{"formula": "CN₃Nb₃Ti", "sg": "Pm3̄m", "xc": "PBEsol+DMFT", "largest paramagnetic-state d-shell local moment at long times [μ_B]": 0.097, "largest instantaneous d-shell magnetic moment [μ_B]": 1.612, "quasiparticle mass enhancement": 1.120}